AM05 predicts that a neutral vacant arsenic site in ordered InP0.25As0.25Sb0.5 (#121) (relative to the pure elements, supercell of 32 atoms) (remark: doubtful: it includes the strain energy of another functional's geometry) has an E_form of 2.20 eV.
r²SCAN predicts that NiBi2(110) surface (#205) (slab thickness = 6.9 Å) has an average DOS within approximately ±0.4 eV of the Fermi level of 0.493 states/eV per atom.
HSE12 gives Ta4GaB(110) surface (#124) (slab thickness = 8.5 Å) (remark: doubtful) an average DOS within approximately ±0.2 eV of the Fermi level of 0.579 states/eV per atom.
GGA-PBEsol predicts that Ba2Si3O8(001) surface (#14) (slab thickness = 13.9 Å) has a conduction band minimum below the vacuum level of 2.12 eV.
GGA-PBEsol gives Zr substituting for Hf in HfRuPdGa (I-4m2) (1 in 8) an average DOS within approximately ±0.4 eV of the Fermi level of 0.313 states/eV per atom.
GGA-PBEsol gives V2Pd (Fmmm) an average DOS within approximately ±0.4 eV of the Fermi level of 1.560 states/eV per atom.
LDA predicts that a sheet of Te2As2S (P-1) (2 layers) has a conduction band minimum below the vacuum level of 5.15 eV.
GGA-PBEsol predicts that a silicon dopant on an aluminum site (next to 9 Al and 3 Cu) in CoCuAl4 (#156) (on 1 of 16 sublattice sites) has a substitutional energy of 0.32 eV.
vdW-DF2 predicts that Ge2Si7C3 (#8) (remark: doubtful: it includes the strain energy of another functional's geometry) has a formation energy per atom of 0.34 eV/atom.
GGA-PBEsol predicts that a palladium dopant on a nickel site in FePtNi2 (#123) (on 1 of 16 sublattice sites) has an average DOS within approximately ±0.4 eV of the Fermi level of 0.933 states/eV per atom, a spin polarization near the Fermi level of -54.45 %, a net spin magnetic moment per cell of 38.17 Bohr magnetons and a largest single-site spin moment (m_max) of 3.062 Bohr magnetons.
LDA predicts that Ir2Co(100) surface (#12) (slab thickness = 9.3 Å) has an average DOS within approximately ±0.2 eV of the Fermi level of 1.572 states/eV per atom, a spin polarization near the Fermi level of -12.73 % and a largest single-site spin moment (m_max) of 1.358 Bohr magnetons.
LDA gives ordered Rb0.5Na0.5PbSb0.5As0.5 (#8) an atomic volume of 31.4 Å3/atom.
r²SCAN predicts that a neutral Mg vacancy (next to 7 Mg and 7 Pd) in Mg4Pd3 (R-3) (28-atom cell) (remark: doubtful: a label or description may not fit the structure that was computed) has an average DOS within approximately ±0.4 eV of the Fermi level of 0.376 states/eV per atom.
r²SCAN predicts that Pt5Zn2Al(100) surface (#55) (slab thickness = 5.4 Å) (remark: doubtful) has an average DOS within approximately ±0.2 eV of the Fermi level of 0.439 states/eV per atom.
r²SCAN predicts that ordered Ta0.75Nb0.25Ru (#139) has an average DOS within approximately ±0.4 eV of the Fermi level of 0.959 states/eV per atom.
r2SCAN-L predicts that a neutral gold antisite on the platinum site (site 3 of 4) in Rh2Pt9Au (#123) (24-atom supercell) has an average DOS within approximately ±0.4 eV of the Fermi level of 1.468 states/eV per atom.
GGA-PBEsol gives a neutral bromine antisite on the chlorine site in a sheet of AgBrCl (relative to the pure elements, supercell of 36 atoms) an E_form of 0.06 eV.
r²SCAN predicts that a (10-10) film of Ca6AuSb2 (about 14 Å thick (on the ordered crystal's own axes), with Sr for the outermost Ca) has a work function of 2.31 eV.
r2SCAN+D3(BJ)-ATM gives Rb2Mo3As3 (P-6m2) an average DOS within approximately ±0.4 eV of the Fermi level of 0.500 states/eV per atom.
rev-vdW-DF2 gives a bismuth dopant on an antimony site (site 4 of 4) in ordered Ga0.375Al0.625As0.5Sb0.5 (#160) (on 1 of 12 sublattice sites) (remark: doubtful: it includes the strain energy of another functional's geometry) a substitutional energy of 0.67 eV.
GGA-PBEsol predicts that Y3Au3Ag3In2Ga (#44) has an average bond length from Ga to its 8 closest atoms of 2.857 Å.
LDA gives D019 WCo3 (#194) an average DOS within approximately ±0.4 eV of the Fermi level of 0.887 states/eV per atom and a largest single-site spin moment (m_max) of 0.003 Bohr magnetons.
r²SCAN predicts that an indium dopant on a cadmium site in Mg2Ag3Cd3 (#187) (on 1 of 9 sublattice sites) has an average DOS within approximately ±0.4 eV of the Fermi level of 0.265 states/eV per atom.
SevenNet-l3i5 (machine-learned potential) gives CsAlSe2(001) surface (#15) (slab thickness = 11.1 Å) a surface energy of 0.36 J/m^2.